First-principles data

- cubic RuSi [Pm-3m], missing ruthenium atom complexed with a boron interstitial: RPBE (remark: not checked against measurements) formation energy relative to the most stable B site in the extreme Ru-rich limit, where a native defect has zero formation energy 2.23 eV, formation energy relative to the most stable B site in the extreme Si-rich limit, where a native defect has zero formation energy 0.00 eV, formation energy above that of the most favorable B site, for chemical potentials at the middle of their allowed range 0.99 eV
- orthorhombic Si2Zr [Cmcm], boron incorporated on the silicon sublattice, Si (4c), 1NN: Si, 2.60 Å: GGA-PBEsol (remark: not checked against measurements) formation energy relative to the most stable B site in the extreme Si-rich limit, where a native defect has zero formation energy 1.57 eV